Simulation summary

amorphous InGaZnO₄ with a low mass density of 4.75 g cm⁻³, O atom (bonded to 3 In at 2.07 to 2.11 Å), undefected host, quenched structure no. 2 by LAK on r2SCAN geometries (remark: such values missed their lab check; a learned potential made the glass) => ¹⁷O quadrupole coupling constant (C_Q) 4.38 MHz
amorphous gallium zinc oxide with an atomic Ga:Zn ratio of 2:1, O atom (bonded to 1 Ga and 2 Zn; 3.02 Å from the defect) at interstitial H (charge +1; as a hydroxyl; nearest metals Zn at 2.3 Å, Ga at 2.4 Å, Zn at 2.6 Å, Zn at 2.8 Å and Ga at 3.1 Å) by HSE06 on r2SCAN geometries (remark: such values missed their lab check; a learned potential made the glass; the sign means little, as η is near 1) => ¹⁷O quadrupole coupling constant (C_Q) -4.06 MHz
amorphous In-Ga-Zn oxide (In:Ga:Zn = 2:1:2), O atom (bonded to 2 In and 2 Ga; to 1 In, 2 Ga and 1 Zn without the defect; 3.84 Å from the defect) at interstitial H (charge -1; as a hydroxyl; nearest metals Ga at 2.3 Å, In at 2.4 Å, In at 2.6 Å, Zn at 2.7 Å and In at 2.9 Å) by r2SCAN (remark: such values missed their lab check; a learned potential made the glass; metals trap two of the electrons, and in HSE06 such forms are almost never as stable as charge +1) => ¹⁷O quadrupole coupling constant (C_Q) -3.14 MHz, quadrupole asymmetry parameter η 0.72
amorphous InGaZnO_x (In/Ga/Zn molar ratio 5/1/3), O atom (bonded to 2 In and 2 Zn; 3.12 Å from the defect) at interstitial H (charge +1; as a hydroxyl; nearest metals In at 2.5 Å, In at 2.7 Å, Zn at 2.8 Å, In at 2.9 Å and In at 3.0 Å) by r2SCAN (remark: such values missed their lab check; a learned potential made the glass; the sign means little, as η is near 1) => ¹⁷O quadrupole coupling constant (C_Q) 3.12 MHz, quadrupole asymmetry parameter η 0.92
amorphous InGaZnO_x (In/Ga/Zn molar ratio 4/2/3), O atom (bonded to 2 In and 2 Ga; to 2 In and 1 Ga without the defect; 3.24 Å from the defect) at an O vacancy holding one H (charge -1; as H on metal; the missing O was bonded to 2 In and 1 Ga; nearest metals In at 1.9 Å, In at 2.1 Å, Ga at 2.9 Å, In at 3.1 Å and Ga at 3.2 Å) by r2SCAN (remark: such values missed their lab check; a learned potential made the glass; it may ionize in a larger cell; metals trap two of the electrons, and in HSE06 such forms are almost never as stable as charge +1; includes a lasting rearrangement of the glass) => ¹⁷O quadrupole coupling constant (C_Q) 1.97 MHz, quadrupole asymmetry parameter η 0.86
amorphous-phase In₂O₃, O atom (bonded to 4 In at 2.08 to 2.21 Å), undefected host, quenched structure no. 2 by LAK on r2SCAN geometries (remark: such values missed their lab check; a learned potential made the glass) => ¹⁷O quadrupole coupling constant (C_Q) 2.73 MHz
amorphous In-Zn oxide (In:Zn = 5:1), O atom (bonded to 4 In; 2.80 Å from the defect) at an O vacancy holding two H (charge +2; as one H on metal and a hydroxyl; the missing O was bonded to 3 In; nearest metals In at 2.1 Å, In at 2.1 Å, In at 2.3 Å, In at 3.4 Å and In at 3.6 Å) by HSE06 on r2SCAN geometries (remark: such values missed their lab check; a learned potential made the glass; includes a lasting rearrangement of the glass) => ¹⁷O quadrupole coupling constant (C_Q) 1.26 MHz
amorphous InGaZnO_x (In/Ga/Zn molar ratio 1/2/1), O atom (bonded to 2 In and 2 Ga at 2.00 to 2.25 Å), undefected host, quenched structure no. 2 by r2SCAN with semicore states (remark: such values missed their lab check; a learned potential made the glass) => ¹⁷O quadrupole coupling constant (C_Q) 3.27 MHz
amorphous InGaZnO_x (In/Ga/Zn molar ratio 1/3/6), O atom (bonded to 2 Ga and 1 Zn; 3.59 Å from the defect) at interstitial H (charge -1; as a hydroxyl; nearest metals Zn at 2.5 Å, Ga at 2.5 Å, In at 2.6 Å, Zn at 2.6 Å and Zn at 2.9 Å) by r2SCAN (remark: such values missed their lab check; a learned potential made the glass; metals trap two of the electrons, and in HSE06 such forms are almost never as stable as charge +1; includes a lasting rearrangement of the glass) => ¹⁷O quadrupole coupling constant (C_Q) 5.25 MHz, quadrupole asymmetry parameter η 0.79
amorphous indium zinc oxide with an atomic In:Zn ratio of 1:1, O atom (bonded to 3 In and 1 Zn; 3.05 Å from the defect) at an O vacancy holding one H (charge +1; as H on metal; the missing O was bonded to 1 In and 3 Zn; nearest metals Zn at 1.9 Å, Zn at 2.0 Å, Zn at 2.1 Å, Zn at 2.7 Å and In at 3.0 Å) by HSE06 on r2SCAN geometries (remark: such values missed their lab check; a learned potential made the glass; includes a lasting rearrangement of the glass; the sign means little, as η is near 1) => ¹⁷O quadrupole coupling constant (C_Q) -2.24 MHz
amorphous In-Ga oxide (In:Ga = 3:1), O atom (bonded to 4 In; 3.19 Å from the defect) at an O vacancy holding one H (charge +1; as H on metal; the missing O was bonded to 3 In; nearest metals In at 2.0 Å, In at 2.1 Å, In at 2.2 Å, In at 3.7 Å and In at 3.7 Å) by HSE06 on r2SCAN geometries (remark: such values missed their lab check; a learned potential made the glass) => ¹⁷O quadrupole coupling constant (C_Q) -0.92 MHz
amorphous InGaZnO_x (In/Ga/Zn molar ratio 4/1/1), O atom (neighbours In at 2.06 Å (which has 5 O), In at 2.11 Å (5 O), In at 2.12 Å (5 O); 2.57 Å from the defect) at an O vacancy holding one H (charge +1; as H on metal; the missing O was bonded to 2 In and 2 Ga; nearest metals Ga at 1.8 Å, Ga at 2.0 Å, In at 2.3 Å, In at 2.4 Å and Ga at 3.4 Å) by r2SCAN (remark: such values missed their lab check; a learned potential made the glass) => ¹⁷O quadrupole coupling constant (C_Q) 4.67 MHz, quadrupole asymmetry parameter η 0.29
amorphous InGaZnO_x (In/Ga/Zn molar ratio 3/1/2), O atom (bonded to 1 In, 1 Ga and 2 Zn at 1.83 to 2.34 Å), undefected host, quenched structure no. 5 by r2SCAN (remark: such values missed their lab check; a learned potential made the glass; the sign means little, as η is near 1) => ¹⁷O quadrupole coupling constant (C_Q) 3.30 MHz, quadrupole asymmetry parameter η 0.90
amorphous In-Zn oxide (In:Zn = 1:2), O atom (bonded to 1 In and 3 Zn at 1.97 to 2.07 Å), defect-free, quenched sample 1 by r2SCAN (remark: such values missed their lab check; a learned potential made the glass; the sign means little, as η is near 1) => ¹⁷O quadrupole coupling constant (C_Q) 2.50 MHz, quadrupole asymmetry parameter η 0.95
amorphous InGaZnO_x (In/Ga/Zn molar ratio 3/2/1), O atom (bonded to 1 In, 1 Ga and 1 Zn; 3.90 Å from the defect) at interstitial H (charge -1; as H on metal; nearest metals In at 1.9 Å, In at 1.9 Å, Zn at 2.7 Å, In at 3.2 Å and In at 3.3 Å) by LAK on r2SCAN geometries (remark: such values missed their lab check; a learned potential made the glass; usually not the lowest form at this charge) => ¹⁷O quadrupole coupling constant (C_Q) 4.72 MHz
amorphous indium gallium oxide with an atomic In:Ga ratio of 1:5, O atom (bonded to 2 In and 1 Ga; to 2 In and 2 Ga without the defect; 3.13 Å from the defect) at an O vacancy (charge +2; the missing O was bonded to 4 Ga; nearest metals Ga at 2.2 Å, Ga at 2.2 Å, Ga at 2.5 Å, Ga at 2.7 Å and Ga at 3.5 Å) by r2SCAN (remark: such values missed their lab check; a learned potential made the glass) => ¹⁷O quadrupole coupling constant (C_Q) 5.52 MHz, quadrupole asymmetry parameter η 0.16
amorphous indium zinc oxide with an atomic In:Zn ratio of 1:3, O atom (bonded to 4 Zn at 1.97 to 2.02 Å), undefected host, quenched structure no. 3 by r2SCAN (remark: such values missed their lab check; a learned potential made the glass) => ¹⁷O quadrupole coupling constant (C_Q) -2.21 MHz, quadrupole asymmetry parameter η 0.41
amorphous In-Ga-Zn oxide (In:Ga:Zn = 10:1:1), O atom (bonded to 3 In and 1 Ga; 3.79 Å from the defect) at interstitial H (charge +1; as a hydroxyl; nearest metals Zn at 2.2 Å, In at 2.6 Å, In at 2.7 Å, In at 2.8 Å and In at 2.9 Å) by LAK on r2SCAN geometries (remark: such values missed their lab check; a learned potential made the glass; the sign means little, as η is near 1) => ¹⁷O quadrupole coupling constant (C_Q) 0.59 MHz
amorphous InGaZnO_x (In/Ga/Zn molar ratio 1/1/2), O atom (bonded to 3 In and 1 Zn; 2.07 Å from the defect) at an O vacancy holding one H (charge +1; as H on metal; the missing O was bonded to 3 In and 1 Zn; nearest metals Zn at 1.9 Å, In at 2.2 Å, In at 2.3 Å, In at 2.7 Å and Zn at 3.6 Å) by r2SCAN (remark: such values missed their lab check; a learned potential made the glass; includes a lasting rearrangement of the glass) => ¹⁷O quadrupole coupling constant (C_Q) 2.83 MHz, quadrupole asymmetry parameter η 0.41
amorphous gallium zinc oxide with an atomic Ga:Zn ratio of 1:2, O atom (bonded to 1 Ga and 2 Zn at 1.81 to 1.95 Å), undefected host, quenched structure no. 2 by LAK on r2SCAN geometries (remark: such values missed their lab check; a learned potential made the glass) => ¹⁷O quadrupole coupling constant (C_Q) 4.11 MHz
amorphous In-Ga-Zn oxide (In:Ga:Zn = 1:3:2), O atom (bonded to 1 In, 1 Ga and 2 Zn at 1.89 to 2.23 Å), defect-free, quenched sample 7 by r2SCAN (remark: such values missed their lab check; a learned potential made the glass) => ¹⁷O quadrupole coupling constant (C_Q) 3.03 MHz, quadrupole asymmetry parameter η 0.64
amorphous In-Ga-Zn oxide (In:Ga:Zn = 2:3:1), O atom (bonded to 1 In and 2 Ga; 3.11 Å from the defect) at interstitial H (charge +1; as a hydroxyl; nearest metals Ga at 2.6 Å, In at 2.6 Å, Ga at 2.7 Å, In at 2.8 Å and In at 3.0 Å) by LAK on r2SCAN geometries (remark: such values missed their lab check; a learned potential made the glass) => ¹⁷O quadrupole coupling constant (C_Q) 4.61 MHz
amorphous indium gallium oxide with an atomic In:Ga ratio of 2:1, O atom (bonded to 3 In at 2.07 to 2.10 Å), undefected host, quenched structure no. 2 by r2SCAN with semicore states (remark: such values missed their lab check; a learned potential made the glass) => ¹⁷O quadrupole coupling constant (C_Q) 3.18 MHz
amorphous In-Ga-Zn oxide (In:Ga:Zn = 1:1:4), O atom (bonded to 4 Zn at 1.92 to 2.06 Å), defect-free, quenched sample 4 by r2SCAN (remark: such values missed their lab check; a learned potential made the glass) => ¹⁷O quadrupole coupling constant (C_Q) -2.14 MHz, quadrupole asymmetry parameter η 0.45